Relaxed structures from a DFT study of Ge on Al's site at the perfect basal screw dislocation in AlN (P63mc)

They can include metastable forms and reference structures, such as a clean host or a free molecule. Learned potentials proposed many of the starting structures, and made any amorphous part.

The defect in the perfect supercell (Al287GeN288, net moment 1 μB), relaxed in r2SCAN:
576
Lattice="16.144 -14.9349 0 16.144 14.9349 0 0 0 12.4276" pbc="T T T"
N 17.916 -12.895 0.04
Al 14.348 -12.454 -0.001
N 14.349 -10.555 0.002
N 19.74 -10.534 0.008
Al 12.553 -9.97 0
Al 17.933 -9.972 0.01
N 12.554 -8.07 0.001
N 17.936 -8.068 0.004
N 23.318 -8.072 0.003
Al 8.969 -7.486 0.001
Al 14.345 -7.475 0.001
Al 19.73 -7.482 0.003
N 8.971 -5.586 0.002
N 14.348 -5.577 0.001
N 19.731 -5.581 0.002
N 25.113 -5.584 -0.001
Al 7.176 -5 0.001
Al 12.554 -4.992 0.002
Al 17.937 -4.993 0.002
Al 23.32 -4.994 0
N 7.176 -3.099 0.002
N 12.555 -3.093 0.002
N 17.938 -3.093 0.001
N 23.319 -3.094 0
Al 3.618 -2.569 0.01
Al 8.969 -2.507 0.003
Al 14.35 -2.505 0.002
Al 19.731 -2.505 0.001
N 8.972 -0.607 0.003
N 14.35 -0.605 0.001
N 19.731 -0.606 0
Al 7.177 -0.02 0.004
Al 12.556 -0.017 0.002
Al 17.938 -0.017 0.001
Al 23.318 -0.018 -0.001
N 7.175 1.882 0.006
N 12.556 1.883 0.002
N 17.937 1.882 0
N 23.319 1.882 -0.001
Al 3.6 2.511 0.013
Al 8.969 2.472 0.004
Al 14.349 2.471 0.001
Al 19.731 2.47 0
Al 25.112 2.471 -0.001
N 8.968 4.372 0.003
N 14.349 4.371 0
N 19.732 4.37 0
N 25.113 4.37 0
Al 7.175 4.963 0.004
Al 12.555 4.959 0.001
Al 17.937 4.957 -0.001
Al 23.32 4.957 0
N 12.554 6.858 -0.001
N 23.321 6.855 0
Al 14.348 7.443 0.001
Al 19.733 7.442 -0.001
Al 8.969 7.451 0.001
N 14.347 9.341 0.002
N 19.736 9.341 0
N 3.723 -0.7 0.061
Al 27.803 -2.506 1.549
N 0.943 -0.578 1.472
N 27.802 -0.606 1.55
Al 31.401 -0.003 1.521
N 17.043 9.346 1.548
Al 15.251 9.94 1.546
N 15.261 11.847 1.539
Al 17.06 12.429 1.518
N 15.244 -13.042 1.554
Al 17.019 -12.41 1.593
N 11.659 -10.562 1.554
N 17.027 -10.52 1.579
Al 15.235 -9.953 1.56
Al 20.632 -9.958 1.563
N 9.866 -8.075 1.554
N 15.24 -8.058 1.556
N 20.63 -8.062 1.56
Al 11.658 -7.482 1.555
Al 17.039 -7.481 1.558
Al 22.424 -7.479 1.556
N 6.286 -5.597 1.556
N 11.659 -5.583 1.555
N 17.04 -5.58 1.556
N 22.423 -5.581 1.554
Al 9.866 -4.995 1.556
Al 15.246 -4.992 1.556
Al 20.629 -4.993 1.555
Al 26.01 -4.995 1.552
N 4.499 -3.131 1.574
N 9.866 -3.095 1.556
N 15.246 -3.093 1.555
N 20.629 -3.093 1.554
N 26.01 -3.096 1.552
Al 6.284 -2.512 1.56
Al 11.659 -2.505 1.556
Al 17.04 -2.505 1.555
Al 22.422 -2.506 1.553
N 6.312 -0.61 1.575
N 11.661 -0.605 1.556
N 17.041 -0.605 1.554
N 22.422 -0.606 1.553
Al 4.53 -0.021 1.592
Al 9.867 -0.017 1.557
Al 15.247 -0.017 1.554
Al 20.628 -0.018 1.553
Al 26.009 -0.017 1.552
N 4.486 1.882 1.56
N 9.866 1.883 1.558
N 15.246 1.883 1.554
N 20.628 1.882 1.553
N 26.01 1.882 1.552
Al 6.283 2.474 1.56
Al 11.659 2.472 1.556
Al 17.04 2.47 1.553
Al 22.422 2.47 1.553
Al 27.803 2.473 1.552
N 6.279 4.375 1.559
N 11.659 4.372 1.555
N 17.04 4.369 1.552
N 22.422 4.369 1.554
Al 9.865 4.962 1.555
Al 15.247 4.958 1.553
Al 20.629 4.957 1.553
Al 26.009 4.961 1.554
N 9.865 6.861 1.554
N 15.248 6.857 1.552
N 20.63 6.857 1.554
Al 11.659 7.45 1.553
Al 17.041 7.446 1.551
Al 22.426 7.442 1.554
N 11.659 9.35 1.552
Al 20.636 9.916 1.562
N 17.937 -13.042 3.112
Al 14.345 -12.458 3.109
N 14.345 -10.558 3.111
N 19.73 -10.555 3.112
Al 12.553 -9.97 3.109
Al 17.938 -9.953 3.122
N 12.554 -8.071 3.109
N 17.94 -8.058 3.115
N 23.319 -8.072 3.11
Al 8.969 -7.486 3.108
Al 14.347 -7.477 3.111
Al 19.733 -7.475 3.113
N 8.971 -5.587 3.11
N 14.349 -5.579 3.111
N 19.732 -5.577 3.11
N 25.113 -5.584 3.106
Al 7.178 -4.999 3.11
Al 12.555 -4.992 3.109
Al 17.937 -4.992 3.109
Al 23.32 -4.994 3.108
N 7.181 -3.1 3.114
N 12.556 -3.093 3.109
N 17.937 -3.093 3.108
N 23.32 -3.094 3.107
N 28.708 -3.093 3.1
Al 3.596 -2.512 3.107
Al 8.972 -2.507 3.112
Al 14.35 -2.504 3.109
Al 19.731 -2.506 3.108
Al 25.113 -2.506 3.105
N 3.599 -0.608 3.117
N 8.981 -0.607 3.116
N 14.35 -0.605 3.108
N 19.731 -0.606 3.107
N 25.113 -0.607 3.104
N 30.514 -0.602 3.083
Al 1.814 -0.003 3.083
Al 7.193 -0.016 3.123
Al 12.557 -0.017 3.11
Al 17.937 -0.017 3.107
Al 23.319 -0.018 3.106
Al 28.709 -0.018 3.097
N 7.178 1.885 3.115
N 12.556 1.883 3.109
N 17.937 1.882 3.107
N 23.319 1.882 3.106
N 28.7 1.882 3.105
Al 3.588 2.481 3.113
Al 8.971 2.474 3.112
Al 14.35 2.471 3.108
Al 19.731 2.47 3.107
Al 25.113 2.471 3.106
N 8.969 4.373 3.11
N 14.35 4.371 3.107
N 19.731 4.37 3.107
N 25.113 4.37 3.107
Al 7.176 4.963 3.112
Al 12.556 4.961 3.107
Al 17.937 4.958 3.106
Al 23.32 4.958 3.108
N 12.557 6.862 3.106
N 17.937 6.857 3.104
N 23.321 6.856 3.109
Al 19.73 7.443 3.109
Al 8.969 7.451 3.108
Al 14.351 7.451 3.104
N 19.729 9.34 3.111
N 14.353 9.353 3.1
Al 12.559 9.941 3.103
Al 17.939 9.94 3.099
N 17.94 11.847 3.087
Al 14.36 12.431 3.094
N 0.905 -0.602 4.63
Al 31.397 -0.013 4.646
Al 17.045 12.431 4.645
N 15.247 -13.048 4.658
Al 17.041 -12.458 4.668
N 11.658 -10.563 4.661
N 17.04 -10.558 4.668
Al 15.246 -9.969 4.663
Al 20.629 -9.97 4.667
N 9.866 -8.075 4.662
N 15.246 -8.069 4.662
N 20.629 -8.07 4.665
Al 11.658 -7.483 4.662
Al 17.039 -7.476 4.666
Al 22.422 -7.483 4.663
N 6.279 -5.588 4.662
N 11.66 -5.583 4.663
N 17.04 -5.578 4.664
N 22.422 -5.583 4.661
Al 9.866 -4.995 4.663
Al 15.246 -4.991 4.663
Al 20.629 -4.992 4.663
Al 26.011 -4.995 4.659
N 4.486 -3.099 4.663
N 9.868 -3.096 4.665
N 15.247 -3.092 4.663
N 20.629 -3.093 4.661
N 26.013 -3.095 4.657
Al 6.281 -2.509 4.664
Al 11.66 -2.505 4.664
Al 17.041 -2.504 4.662
Al 22.422 -2.505 4.66
Al 27.808 -2.506 4.654
N 6.282 -0.607 4.668
N 11.663 -0.606 4.665
N 17.041 -0.605 4.661
N 22.421 -0.606 4.659
N 27.81 -0.606 4.65
Al 4.489 -0.016 4.672
Al 9.871 -0.016 4.668
Al 15.247 -0.017 4.662
Al 20.628 -0.018 4.66
Al 26.013 -0.018 4.656
N 4.484 1.885 4.666
N 9.866 1.884 4.666
N 15.246 1.882 4.661
N 20.628 1.881 4.66
N 26.01 1.881 4.659
Al 6.279 2.474 4.667
Al 11.66 2.473 4.663
Al 17.04 2.47 4.66
Al 22.422 2.47 4.66
Al 27.803 2.472 4.659
N 6.277 4.374 4.665
N 11.659 4.372 4.661
N 17.04 4.37 4.659
N 22.422 4.369 4.66
Al 9.866 4.962 4.663
Al 15.247 4.961 4.659
Al 20.628 4.957 4.66
Al 26.009 4.961 4.661
N 9.866 6.862 4.661
N 15.247 6.861 4.657
N 20.629 6.856 4.66
Al 22.422 7.447 4.661
Al 11.66 7.451 4.659
Al 17.041 7.45 4.657
N 11.661 9.351 4.656
N 17.042 9.351 4.653
Al 15.249 9.941 4.654
Al 20.629 9.936 4.661
N 15.251 11.842 4.65
N 17.937 -13.052 6.217
Al 14.349 -12.462 6.213
N 14.349 -10.561 6.216
N 19.73 -10.562 6.22
Al 12.555 -9.972 6.214
Al 17.937 -9.97 6.22
N 12.556 -8.073 6.215
N 17.937 -8.07 6.218
N 23.319 -8.073 6.216
Al 8.968 -7.485 6.215
Al 14.349 -7.482 6.216
Al 19.731 -7.481 6.218
N 8.969 -5.586 6.216
N 14.35 -5.582 6.216
N 19.731 -5.582 6.216
N 25.113 -5.584 6.212
Al 7.175 -4.997 6.216
Al 12.556 -4.994 6.216
Al 17.938 -4.991 6.217
Al 23.319 -4.995 6.214
N 7.176 -3.097 6.218
N 12.557 -3.094 6.217
N 17.938 -3.092 6.216
N 23.319 -3.095 6.213
N 28.702 -3.095 6.208
Al 3.588 -2.508 6.215
Al 8.969 -2.507 6.217
Al 14.35 -2.504 6.216
Al 19.732 -2.504 6.215
Al 25.113 -2.507 6.21
N 3.588 -0.608 6.218
N 8.97 -0.606 6.219
N 14.351 -0.605 6.216
N 19.731 -0.605 6.214
N 25.112 -0.607 6.207
N 30.498 -0.606 6.198
Al 1.794 -0.018 6.204
Al 7.176 -0.018 6.222
Al 12.558 -0.016 6.217
Al 17.937 -0.017 6.214
Al 23.318 -0.018 6.211
Al 28.702 -0.018 6.206
N 7.173 1.883 6.221
N 12.556 1.883 6.216
N 17.937 1.882 6.214
N 23.319 1.881 6.212
N 28.7 1.883 6.212
Al 3.587 2.472 6.222
Al 8.967 2.472 6.218
Al 14.35 2.471 6.214
Al 19.731 2.469 6.213
Al 25.112 2.471 6.212
N 8.968 4.372 6.216
N 14.349 4.371 6.212
N 19.731 4.369 6.213
N 25.112 4.371 6.213
Al 7.174 4.962 6.219
Al 12.556 4.961 6.214
Al 17.938 4.958 6.212
Al 23.319 4.959 6.213
N 12.556 6.861 6.212
N 17.938 6.857 6.209
N 23.32 6.858 6.214
Al 14.35 7.45 6.21
Al 19.731 7.447 6.213
Al 8.969 7.451 6.214
N 14.351 9.35 6.207
N 19.731 9.346 6.213
Al 12.557 9.939 6.21
Al 17.937 9.939 6.208
N 17.937 11.84 6.202
Al 14.353 12.429 6.205
N 15.244 -13.052 7.766
Al 17.038 -12.463 7.77
N 11.658 -10.562 7.766
N 17.039 -10.561 7.771
Al 15.246 -9.971 7.769
Al 20.627 -9.973 7.774
N 9.865 -8.074 7.768
N 15.246 -8.071 7.77
N 20.628 -8.072 7.771
Al 11.658 -7.483 7.768
Al 17.04 -7.479 7.77
Al 22.422 -7.484 7.769
N 6.279 -5.589 7.768
N 11.659 -5.584 7.769
N 17.04 -5.58 7.769
N 22.422 -5.584 7.768
Al 9.866 -4.995 7.769
Al 15.246 -4.992 7.769
Al 20.629 -4.993 7.769
Al 26.009 -4.996 7.765
N 4.485 -3.102 7.766
N 9.866 -3.096 7.77
N 15.247 -3.093 7.769
N 20.629 -3.093 7.768
N 26.008 -3.097 7.763
Al 6.278 -2.509 7.771
Al 11.659 -2.505 7.77
Al 17.041 -2.504 7.769
Al 22.423 -2.506 7.766
Al 27.801 -2.508 7.76
N 0.898 -0.605 7.754
N 6.276 -0.608 7.773
N 11.66 -0.606 7.77
N 17.041 -0.605 7.768
N 22.422 -0.606 7.765
N 27.794 -0.608 7.754
Al 4.48 -0.023 7.777
Al 9.866 -0.017 7.772
Al 15.247 -0.016 7.769
Al 20.628 -0.018 7.767
Al 26.004 -0.017 7.761
Al 31.389 -0.02 7.758
N 4.479 1.88 7.779
N 9.865 1.883 7.771
N 15.247 1.883 7.768
N 20.628 1.881 7.767
N 26.008 1.882 7.765
Al 6.274 2.471 7.775
Al 11.659 2.472 7.769
Al 17.041 2.47 7.767
Al 22.422 2.47 7.766
Al 27.8 2.473 7.764
N 6.276 4.372 7.772
N 11.658 4.371 7.767
N 17.04 4.37 7.765
N 22.422 4.369 7.766
Al 9.865 4.961 7.769
Al 15.246 4.958 7.765
Al 20.629 4.957 7.765
Al 26.008 4.961 7.767
N 9.865 6.861 7.768
N 15.246 6.856 7.763
N 20.63 6.855 7.764
Al 11.659 7.449 7.765
Al 17.039 7.444 7.762
Al 22.423 7.447 7.767
N 11.658 9.348 7.762
N 17.038 9.341 7.757
Al 15.247 9.936 7.762
Al 20.629 9.934 7.766
N 15.246 11.837 7.76
Al 17.041 12.429 7.76
N 17.926 -13.049 9.331
Al 14.345 -12.461 9.317
N 14.347 -10.561 9.322
N 19.728 -10.561 9.328
Al 12.553 -9.972 9.32
Al 17.937 -9.962 9.321
N 12.555 -8.072 9.321
N 17.938 -8.065 9.322
N 23.318 -8.073 9.323
Al 8.969 -7.485 9.321
Al 14.348 -7.479 9.321
Al 19.732 -7.478 9.322
N 8.97 -5.586 9.322
N 14.349 -5.58 9.322
N 19.732 -5.58 9.322
N 25.113 -5.585 9.319
Al 7.176 -4.998 9.322
Al 12.555 -4.993 9.322
Al 17.937 -4.993 9.323
Al 23.319 -4.995 9.321
N 7.176 -3.098 9.323
N 12.556 -3.094 9.323
N 17.938 -3.093 9.322
N 23.319 -3.095 9.32
N 28.694 -3.1 9.314
Al 3.586 -2.522 9.322
Al 8.968 -2.506 9.323
Al 14.35 -2.504 9.322
Al 19.732 -2.506 9.321
Al 25.112 -2.507 9.318
N 3.583 -0.623 9.328
N 8.969 -0.606 9.323
N 14.35 -0.605 9.322
N 19.732 -0.606 9.321
N 25.111 -0.607 9.317
N 30.461 -0.61 9.294
Al 1.789 -0.02 9.329
Al 7.174 -0.018 9.326
Al 12.556 -0.017 9.323
Al 17.938 -0.017 9.321
Al 23.318 -0.018 9.319
Al 28.681 -0.016 9.307
N 7.173 1.883 9.326
N 12.556 1.883 9.322
N 17.938 1.882 9.321
N 23.319 1.881 9.32
N 28.695 1.884 9.318
Al 3.58 2.471 9.335
Al 8.967 2.472 9.324
Al 14.349 2.471 9.321
Al 19.731 2.47 9.32
Al 25.112 2.471 9.319
N 8.968 4.372 9.323
N 14.349 4.371 9.32
N 19.731 4.369 9.32
N 25.113 4.37 9.32
Al 7.175 4.961 9.324
Al 12.555 4.958 9.321
Al 17.937 4.956 9.319
Al 23.319 4.958 9.32
N 12.553 6.857 9.319
N 17.937 6.856 9.317
N 23.32 6.857 9.319
Al 8.968 7.45 9.321
Al 14.347 7.442 9.315
Al 19.733 7.439 9.318
N 14.345 9.339 9.31
N 19.734 9.335 9.316
Al 12.554 9.936 9.316
Al 17.94 9.921 9.309
N 17.941 11.813 9.303
Al 14.344 12.423 9.312
N 0.776 -0.703 10.778
Al 31.337 -0.022 10.848
Al 17.016 12.365 10.847
N 15.243 -13.054 10.873
Al 17.026 -12.424 10.869
N 11.658 -10.562 10.874
N 17.032 -10.535 10.871
Al 15.239 -9.958 10.874
Al 20.631 -9.962 10.876
N 9.865 -8.074 10.874
N 15.242 -8.063 10.876
N 20.629 -8.065 10.875
Al 11.658 -7.483 10.875
Al 17.04 -7.481 10.878
Al 22.423 -7.481 10.876
N 6.284 -5.595 10.875
N 11.659 -5.583 10.876
N 17.04 -5.581 10.876
N 22.423 -5.582 10.875
Al 9.865 -4.995 10.876
Al 15.246 -4.992 10.876
Al 20.628 -4.994 10.876
Al 26.009 -4.996 10.873
N 4.493 -3.121 10.865
N 9.866 -3.096 10.876
N 15.247 -3.093 10.876
N 20.629 -3.094 10.875
N 26.008 -3.097 10.872
Al 6.278 -2.506 10.876
Al 11.659 -2.505 10.876
Al 17.041 -2.505 10.876
Al 22.422 -2.506 10.874
Al 27.801 -2.509 10.869
N 6.279 -0.605 10.876
N 11.66 -0.605 10.876
N 17.041 -0.605 10.875
N 22.422 -0.606 10.873
N 27.798 -0.607 10.868
Al 4.473 -0.019 10.886
Al 9.866 -0.017 10.877
Al 15.247 -0.017 10.875
Al 20.628 -0.018 10.874
Al 26.005 -0.018 10.871
N 4.481 1.887 10.891
N 9.865 1.883 10.877
N 15.246 1.883 10.875
N 20.628 1.882 10.874
N 26.008 1.882 10.873
Al 6.278 2.472 10.881
Al 11.658 2.471 10.876
Al 17.04 2.47 10.874
Al 22.422 2.469 10.873
Al 27.801 2.474 10.872
N 6.278 4.373 10.878
N 11.658 4.371 10.875
N 17.04 4.37 10.873
N 22.423 4.369 10.873
Al 9.864 4.96 10.876
Al 15.246 4.958 10.873
Al 20.629 4.956 10.873
Al 26.008 4.961 10.874
N 9.864 6.86 10.875
N 15.245 6.858 10.872
N 20.63 6.855 10.873
Al 11.659 7.448 10.873
Al 17.04 7.442 10.87
Al 22.425 7.443 10.874
N 11.659 9.348 10.872
N 17.038 9.342 10.867
Al 15.235 9.915 10.868
Al 20.634 9.921 10.868
N 15.221 11.803 10.867
Ge 1.879 0.04 12.276
N 28.697 -3.098 12.424
Al 25.113 -2.507 12.426
N 25.112 -0.607 12.426
N 30.482 -0.608 12.418
Al 28.691 -0.016 12.423
N 28.7 1.885 12.426
N 17.938 6.857 12.425
Al 12.555 9.937 12.425
Al 17.941 9.924 12.42
N 17.949 11.824 12.404
Al 14.346 12.423 12.417
